Calculated properties

[harmonic transition-state theory on r2SCAN+rVV10//rev-vdW-DF2] dissociation of H2O* into OH* and H* on the Si-terminated HfSi(210) surface (lattice parameters b < c < a) (remark: the same calculation in rev-vdW-DF2 missed its lab check on barriers): log10 kf(200 °C) in s⁻¹ = 7.6, log10 kf(300 °C) in s⁻¹ = 8.4, log10 kf(400 °C) in s⁻¹ = 9.0, log10 of the backward rate constant in site⁻¹ s⁻¹ at 300 °C and unit coverages = 3.0, base-10 logarithm of the reactive sticking coefficient at 300 °C = 0.0
[harmonic transition-state theory on RPBE//rev-vdW-DF2] the reaction WCl5* → WCl4* + Cl* on Si-terminated tetragonal WSi2(112) precovered with 4.8 CH3 per nm², 1.24 nm² cell (remark: an adsorbed state may be short-lived; the surface itself rearranges; the layer rearranges into a higher form than its reference, and a lower one may exist; getting through the layer probably has a higher barrier; may be too fast, as any rise to the separated fragments isn't counted; the reactant is unbound in this method, so this means little): log10 kf(200 °C) in s⁻¹ = -12.9, log10 kf(300 °C) in s⁻¹ = -8.6, log10 kf(400 °C) in s⁻¹ = -5.5
[harmonic transition-state theory on optB88-vdW//rev-vdW-DF2] reaction AlCl3* → AlCl2* + Cl* on Al-terminated θ-CuAl2(001) precovered with 3.8 (Cp) per nm², 1.83 nm² cell (remark: the same calculation in rev-vdW-DF2 missed its lab check on clean surfaces' barriers; the surface itself rearranges; the layer rearranges into a higher form than its reference, and a lower one may exist; the search may have missed a lower arrangement of the layer; only an estimate, as no saddle converged; may be too fast, as any rise to the separated fragments isn't counted): log10 kf(200 °C) in s⁻¹ = -4.1, log10 kf(300 °C) in s⁻¹ = -1.4, log10 kf(400 °C) in s⁻¹ = 0.6
[harmonic transition-state theory on r2SCAN+rVV10//rev-vdW-DF2] elementary step H2O* + O* → 2OH* on Ti5Si3(0001) with mixed Si/Ti termination (remark: the same calculation in rev-vdW-DF2 missed its lab check on barriers; run without spin, with rev-vdW-DF2's change with spin added; the program warned about an electronic state; an adsorbed atom has sunk below the surface; the barrier may be too low, as DFT didn't follow the whole path): common logarithm of the rate constant of the forward reaction in s⁻¹ per site, at 200 °C and unit coverages = 3.5, common logarithm of the rate constant of the forward reaction in s⁻¹ per site, at 300 °C and unit coverages = 5.0, common logarithm of the rate constant of the forward reaction in s⁻¹ per site, at 400 °C and unit coverages = 6.0
[harmonic transition-state theory on r2SCAN+rVV10//rev-vdW-DF2] elementary step CH3CHCHC* + * → CH3CCHC* + H* on Ir(100) (remark: the same calculation in rev-vdW-DF2 missed its lab check on barriers): log10 kf(200 °C) in s⁻¹ = 7.6, log10 kf(300 °C) in s⁻¹ = 8.5, log10 kf(400 °C) in s⁻¹ = 9.2, log10 of the backward rate constant in site⁻¹ s⁻¹ at 300 °C and unit coverages = 5.2
[harmonic transition-state theory on rev-vdW-DF2] chlorine transfer from ScCl3* to the Sc/Si-terminated ScSi(010) surface (c < a < b axis convention) to give ScCl2* and Cl* (remark: this method missed its lab check on barriers): log10 kf(200 °C) in s⁻¹ = 4.4, log10 kf(300 °C) in s⁻¹ = 5.9, log10 kf(400 °C) in s⁻¹ = 6.9, log10 of the backward rate constant in site⁻¹ s⁻¹ at 300 °C and unit coverages = 10.9, base-10 logarithm of the reactive sticking coefficient at 300 °C = 0.0
[harmonic transition-state theory on rev-vdW-DF2] reaction Rh(CH2CHCHCH2)(Cp)* → Rh(CH2CHCHCH)(Cp)* + H* on Rh(100) (remark: this method missed its lab check on barriers; an adsorbate's ring lies on the surface, and has nearly left its metal; it probably has a faster way to split): log10 kf(200 °C) in s⁻¹ = 6.1, log10 kf(300 °C) in s⁻¹ = 7.3, log10 kf(400 °C) in s⁻¹ = 8.2, log10 of the backward rate constant in site⁻¹ s⁻¹ at 300 °C and unit coverages = 3.6
[harmonic transition-state theory on RPBE//rev-vdW-DF2] the reaction Ru(cymene)(chd)* → Ru(cyclo[C(CH(CH2)(CH3))CHCHC(CH3)CHCH])(chd)* + H* on Ru(10-15) precovered with 11.8 H per nm², 1.69 nm² cell, chd: 1,3-cyclohexadiene, cymene: p-cymene (remark: an adsorbate's ring lies on the surface, and has nearly left its metal; an adsorbed state may be short-lived; it may split as it lands; the barrier may be far too high, as the path may not begin at the reactant's lowest pose; may be too fast, as any rise to the separated fragments isn't counted; the reactant is unbound in this method, so this means little): log10 kf(200 °C) in s⁻¹ = -0.9, log10 kf(300 °C) in s⁻¹ = 1.3, log10 kf(400 °C) in s⁻¹ = 2.9
[harmonic transition-state theory on RPBE//rev-vdW-DF2] AlClI3(ads) → AlClI2(ads) + I(ads) on Al/Cu-terminated η2-CuAl(001) in the b < c < a axis setting: log10 kf(200 °C) in s⁻¹ = 12.2, log10 kf(300 °C) in s⁻¹ = 12.2, log10 kf(400 °C) in s⁻¹ = 12.2, log10 of the backward rate constant in site⁻¹ s⁻¹ at 300 °C and unit coverages = 8.5
[harmonic transition-state theory on RPBE//rev-vdW-DF2] reaction Ni(tmeda)* → Ni(CH3N(CH3)CH2CHN(CH3)CH3)* + H* on Al-terminated NiAl(100), tmeda: tetramethylethylenediamine (remark: the barrier may be too low, as DFT didn't follow the whole path): log10 kf(200 °C) in s⁻¹ = 3.5, log10 kf(300 °C) in s⁻¹ = 5.3, log10 kf(400 °C) in s⁻¹ = 6.6, log10 of the backward rate constant in site⁻¹ s⁻¹ at 300 °C and unit coverages = 1.4
[harmonic transition-state theory on r2SCAN+rVV10//rev-vdW-DF2] SiH3CH3(ads) → SiH2CH3(ads) + H(ads) on Si-terminated Mo5Si3(110) (remark: the same calculation in rev-vdW-DF2 missed its lab check on barriers; the barrier may be too low, as DFT didn't follow the whole path; it probably has a faster way to split): log10 kf(200 °C) in s⁻¹ = 12.6, log10 kf(300 °C) in s⁻¹ = 12.7, log10 kf(400 °C) in s⁻¹ = 12.7, log10 of the backward rate constant in site⁻¹ s⁻¹ at 300 °C and unit coverages = 6.5, base-10 logarithm of the reactive sticking coefficient at 300 °C = 0.0
[harmonic transition-state theory on optB88-vdW//rev-vdW-DF2] reaction RhCl(CO)2* → RhCl(CO)* + CO* on Si-terminated MnP-type RhSi(011) (axes b < a < c) precovered with 7.6 Cl per nm², 1.58 nm² cell (remark: the same calculation in rev-vdW-DF2 missed its lab check on clean surfaces' barriers; the layer rearranges into a higher form than its reference, and a lower one may exist; an adsorbed state may be short-lived; may be too fast, as any rise to the separated fragments isn't counted): log10 kf(200 °C) in s⁻¹ = 7.3, log10 kf(300 °C) in s⁻¹ = 8.4, log10 kf(400 °C) in s⁻¹ = 9.1
[harmonic transition-state theory on RPBE//rev-vdW-DF2] the reaction Hf(CH3)(NH3)Cp2* → Hf(CH3)(NH2)Cp2* + H* on Hf/N-terminated HfN(100): log10 kf(200 °C) in s⁻¹ = 13.0, log10 kf(300 °C) in s⁻¹ = 13.1, log10 kf(400 °C) in s⁻¹ = 13.1, log10 of the backward rate constant in site⁻¹ s⁻¹ at 300 °C and unit coverages = 0.4
[harmonic transition-state theory on optB88-vdW//rev-vdW-DF2] surface reaction SiH3N(C(CH3)(NCH3))(CH3)(ads) → Me-amd(ads) + SiH3(ads) on CoSi2(110) (Co/Si termination), Me-amd: N,N'-dimethylacetamidinate (remark: the same calculation in rev-vdW-DF2 missed its lab check on barriers; it probably has a faster way to split; DFT didn't follow the whole path): log10 kf(200 °C) in s⁻¹ = 11.0, log10 kf(300 °C) in s⁻¹ = 11.2, log10 kf(400 °C) in s⁻¹ = 11.4, log10 of the backward rate constant in site⁻¹ s⁻¹ at 300 °C and unit coverages = -2.4, base-10 logarithm of the reactive sticking coefficient at 300 °C = -0.2
[harmonic transition-state theory on RPBE//rev-vdW-DF2] surface reaction Si3H8* → SiH3SiH2SiH2* + H* over NiSi(111) (Ni/Si termination) at an acac coverage of 1.9 per nm², 1.54 nm² cell, acac: acetylacetonate (remark: an adsorbed state may be short-lived; the reactant is unbound in this method, so this means little): log10 kf(200 °C) in s⁻¹ = 9.8, log10 kf(300 °C) in s⁻¹ = 10.3, log10 kf(400 °C) in s⁻¹ = 10.6
[harmonic transition-state theory on RPBE//rev-vdW-DF2] the reaction SiBrCH3* → CH3* + SiBr* on Mo(110): log10 kf(200 °C) in s⁻¹ = 8.8, log10 kf(300 °C) in s⁻¹ = 9.6, log10 kf(400 °C) in s⁻¹ = 10.1
[harmonic transition-state theory on r2SCAN+rVV10//rev-vdW-DF2] elementary step Si3H8* → SiH3SiHSiH3* + H* on the Si-precovered (15.8 per nm²) Si-terminated PtSi(011) surface, axes b < a < c, 1.58 nm² cell (remark: the same calculation in rev-vdW-DF2 missed its lab check on clean surfaces' barriers; the surface itself rearranges; the search may have missed a lower arrangement of the layer): log10 kf(200 °C) in s⁻¹ = 6.0, log10 kf(300 °C) in s⁻¹ = 7.0, log10 kf(400 °C) in s⁻¹ = 7.7, base-10 logarithm of the reactive sticking coefficient at 300 °C = -5.0
[harmonic transition-state theory on r2SCAN+rVV10//rev-vdW-DF2] reaction Sc(N(CH3)2)3* → Sc(N(CH3)2)2* + N(CH3)2* on Al/Sc-terminated Al3Sc(111) precovered with 3.4 N(CH3)2 per nm², 2.03 nm² cell (remark: the same calculation in rev-vdW-DF2 missed its lab check on clean surfaces' barriers; the layer rearranges into a higher form than its reference, and a lower one may exist; an adsorbed state may be short-lived; may be too fast, as any rise to the separated fragments isn't counted): log10 kf(200 °C) in s⁻¹ = -0.3, log10 kf(300 °C) in s⁻¹ = 2.0, log10 kf(400 °C) in s⁻¹ = 3.6
[harmonic transition-state theory on RPBE//rev-vdW-DF2] reaction cyclo[CH2CH2CHCHCH]* → CpH* + H* on Si-terminated ZrSi2(021) (axes c < a < b): log10 kf(200 °C) in s⁻¹ = 2.0, log10 kf(300 °C) in s⁻¹ = 4.0, log10 kf(400 °C) in s⁻¹ = 5.3, log10 of the backward rate constant in site⁻¹ s⁻¹ at 300 °C and unit coverages = 4.0
[harmonic transition-state theory on r2SCAN+rVV10//rev-vdW-DF2] TiSi2(111) surface reaction SiH4* → SiH3* + H* (C54 structure, Si-terminated slab, 15.4 at./nm² of preadsorbed F), 1.36 nm² cell (remark: the same calculation in rev-vdW-DF2 missed its lab check on clean surfaces' barriers; the surface itself rearranges; the layer rearranges into a lower form than its reference; the layer has a lower arrangement that the search missed; counts from the reactant's rearranged layer; may include a further rebuilding of the surface; the barrier may be too low, as DFT didn't follow the whole path): log10 kf(200 °C) in s⁻¹ = -2.7, log10 kf(300 °C) in s⁻¹ = -0.3, log10 kf(400 °C) in s⁻¹ = 1.4
[harmonic transition-state theory on rev-vdW-DF2] surface reaction Mo(NH2)(PF3)3(ads) → Mo(PF3)3(ads) + NH2(ads) on Mo/N-terminated β-Mo2N(001) (remark: this method missed its lab check on barriers): log10 kf(200 °C) in s⁻¹ = 2.5, log10 kf(300 °C) in s⁻¹ = 4.4, log10 kf(400 °C) in s⁻¹ = 5.8, log10 of the backward rate constant in site⁻¹ s⁻¹ at 300 °C and unit coverages = 9.6
[harmonic transition-state theory on optB88-vdW//rev-vdW-DF2] *NiCl2 + *H → *NiCl + *HCl on Ni(111) (remark: the same calculation in rev-vdW-DF2 missed its lab check on barriers; the saddle is only one stage's, and another may be higher; DFT didn't follow the whole path): common logarithm of the rate constant of the forward reaction in s⁻¹ per site, at 200 °C and unit coverages = -4.4, common logarithm of the rate constant of the forward reaction in s⁻¹ per site, at 300 °C and unit coverages = -1.0, common logarithm of the rate constant of the forward reaction in s⁻¹ per site, at 400 °C and unit coverages = 1.4, log10 of the backward rate constant in site⁻¹ s⁻¹ at 300 °C and unit coverages = 12.4
[harmonic transition-state theory on r2SCAN+rVV10//rev-vdW-DF2] reaction Ni(dmap)* → Ni(CH3N(CH3)CH2C(CH3)O)* + H* on Al-terminated Ni2Al3(10-11), dmap: 1-dimethylamino-2-propoxide (remark: the same calculation in rev-vdW-DF2 missed its lab check on barriers): log10 kf(200 °C) in s⁻¹ = -0.5, log10 kf(300 °C) in s⁻¹ = 1.9, log10 kf(400 °C) in s⁻¹ = 3.7, log10 of the backward rate constant in site⁻¹ s⁻¹ at 300 °C and unit coverages = 4.6
[harmonic transition-state theory on rev-vdW-DF2] the reaction AlH(CH3)2* → AlH(CH3)* + CH3* on Al/Co-terminated CoAl(110) precovered with 6.6 CO per nm², 0.91 nm² cell (remark: this method missed its lab check on clean surfaces' barriers; the layer rearranges into a higher form than its reference, and a lower one may exist): log10 kf(200 °C) in s⁻¹ = 3.8, log10 kf(300 °C) in s⁻¹ = 5.2, log10 kf(400 °C) in s⁻¹ = 6.2, log10 of the backward rate constant in site⁻¹ s⁻¹ at 300 °C and unit coverages = 2.5, log₁₀ of the reaction probability per gas-surface collision at 300 °C, without blocking by the layer = 0.0